Computed values

Q: What does EV93 give for the (010) surface of La3NiSi3 [Imm2] (8.7 Å film)?
A: The calculated band gap is 0.00 eV.

Task: estimate the DFT-PBEsol result for substitutional La on the vanadium site in scheelite-type lutetium orthovanadate (La doping level: 25%).
Answer: total spin magnetic moment of the cell 2 Bohr magnetons and maximum local spin moment 0.535 Bohr magnetons

Q: What does PET-OMat-S (machine-learned potential) give for Sc substituting for Y in YPdZn [P31m] (1 in 9)?
A: The substitutional energy is 0.28 eV.

Task: estimate the r2SCAN+rVV10 result for the rhombohedral SrAl (11$\bar{2}$0) surface [R$\bar{3}$m] (film thickness 11.2 Å).
Answer: surface energy γ 0.81 J/m^2